Calculated properties

Within r²SCAN+rVV10, a Si atom (bonded to 4 Br) of intact adsorbed SiBr4 on uncovered (0001) face of ruthenium (areal coverage of 0.99 per square nanometer) (remark: at best metastable, as a reacted form is lower) is found to have a minimum Si–Br bond length of 2.21 angstrom, a largest bonded Si–Br distance of 2.28 angstrom and a height relative to the topmost heavy atom of the surface before adsorption of 3.5 angstrom.